DFT results

crystal, theory, remark, result
"BaZrxSn1−xO3 (x = 0.25)/SrZrO3, pseudomorphic on SrZrO3(001)", a dielectric-dependent hybrid + spin-orbit coupling, this method failed a lab check: barrier for electrons, conduction band offset (second layer relative to the first layer) 1.15 eV
"InxGa1−xP (x = 0.0625)/AlxGa1−xP (x = 0.8125), pseudomorphic on Al0.8125Ga0.1875P(001)", HSE06 + spin-orbit coupling, -, conduction band offset (second layer relative to the first layer) -0.474 eV; valence band offset (first layer relative to the second layer) 0.511 eV; calculated bandgap of the first layer 2.21 eV; calculated bandgap of the second layer 2.24 eV
Zn0.125Cd0.875Se/Cd0.3125Mg0.6875Se on GaSb(110), HSE06 + spin-orbit coupling, -, conduction band offset (second layer relative to the first layer) 0.690 eV; valence band offset (first layer relative to the second layer) 0.435 eV; calculated bandgap of the first layer 1.40 eV; calculated bandgap of the second layer 2.52 eV
CdSe/Zn0.5625Mg0.4375Te on ZnTe(001), HSE06 + spin-orbit coupling, -, conduction band offset (second layer relative to the first layer) 1.52 eV; valence band offset (first layer relative to the second layer) -0.560 eV; calculated bandgap of the first layer 1.38 eV; calculated bandgap of the second layer 2.35 eV